According to DFT-PBEsol, diffusion of the pair of substitutional Mn and a vacancy on Si sites along the coincidence interface of tetragonal MoSi2(110) with Ti-terminated TiN(111) (matched at 4:9 surface cells, rotated by 0.1°, TiN strained by 0.9% and 0.6%) (remark: the same calculation in r2SCAN missed its lab check; an idealized interface) has a migration barrier (along [-111]) of 2.01 eV, a migration barrier (in the plane, perpendicular to [-111]) of 2.01 eV, a migration barrier in the easiest direction minus the bulk's of 1.30 eV and a migration barrier in the easiest direction minus the bulk's, plus the segregation energy of -0.24 eV.